First-principles data

Compound & System & Functional & Remark & Position of the maximum in the electron ionisation cross-section [eV] \\
\hline
gaseous SiCpMe & name: (cyclopentadienyl)(methyl)silicon & binary-encounter-Bethe (BEB) theory on G0W0 levels//ωB97X-D3(BJ) & not checked against measurements & 66 \\
gaseous C6F5 & name: pentafluorophenyl radical & binary-encounter-Bethe (BEB) theory on G0W0 levels//ωB97X-D3(BJ) & not checked against measurements & 102 \\
gaseous AlH(tBu) & name: (tert-butyl)hydridoaluminium & binary-encounter-Bethe (BEB) theory on G0W0 levels//ωB97X-D3(BJ) & not checked against measurements & 64 \\
gaseous GeF4(OMe2) & name: (dimethyl ether)tetrafluorogermanium & binary-encounter-Bethe (BEB) theory on G0W0 levels//ωB97X-D3(BJ) & not checked against measurements & 100 \\
gaseous Bi(OH)3 & name: trihydroxobismuth & binary-encounter-Bethe (BEB) theory on G0W0 levels//ωB97X-D3(BJ) & not checked against measurements & 82 \\
gaseous Al(OH)(Me-amd)2 & name: bis(N,N'-dimethylacetamidinato)(hydroxo)aluminium & binary-encounter-Bethe (BEB) theory on G0W0 levels//ωB97X-D3(BJ) & not checked against measurements & 74 \\
gaseous Si(SiH3)F2 & name: difluoro(silyl)silicon & binary-encounter-Bethe (BEB) theory on G0W0 levels//ωB97X-D3(BJ) & not checked against measurements & 78 \\
gaseous AlMeBr & name: bromo(methyl)aluminium & binary-encounter-Bethe (BEB) theory on G0W0 levels//ωB97X-D3(BJ) & not checked against measurements & 58 \\
gaseous Mg(EtCp)(OH) & name: (ethylcyclopentadienyl)(hydroxo)magnesium & binary-encounter-Bethe (BEB) theory on Hartree-Fock orbitals with an ωB97M-V threshold & not checked against measurements & 74 \\
gaseous PPhCl2 & name: dichloro(phenyl)phosphine & binary-encounter-Bethe (BEB) theory on G0W0 levels//ωB97X-D3(BJ) & not checked against measurements & 69 \\
gaseous SeS2 & name: selenium disulfide & binary-encounter-Bethe (BEB) theory on G0W0 levels//ωB97X-D3(BJ) & not checked against measurements; spin-contaminated & 58 \\
gaseous SiCl(NCO) & name: chloro(isocyanato)silicon & binary-encounter-Bethe (BEB) theory on G0W0 levels//ωB97X-D3(BJ) & not checked against measurements & 75 \\
gaseous SiMe3(SMe) & name: (methanethiolato)trimethylsilane & binary-encounter-Bethe (BEB) theory on G0W0 levels//ωB97X-D3(BJ) & not checked against measurements & 66 \\
gaseous 1,4-C6H4F2 & name: 1,4-difluorobenzene & binary-encounter-Bethe (BEB) theory on G0W0 levels//ωB97X-D3(BJ) & not checked against measurements & 86 \\
gaseous AlH2(AsH3) & name: (arsine)dihydridoaluminium & binary-encounter-Bethe (BEB) theory on G0W0 levels//ωB97X-D3(BJ) & not checked against measurements & 52 \\
gaseous B(NMe2)2 & name: bis(dimethylamido)boron & binary-encounter-Bethe (BEB) theory on G0W0 levels//ωB97X-D3(BJ) & not checked against measurements & 72 \\
gaseous SiCl2(NHtBu) & name: (tert-butylamido)dichlorosilicon & binary-encounter-Bethe (BEB) theory on G0W0 levels//ωB97X-D3(BJ) & not checked against measurements & 70 \\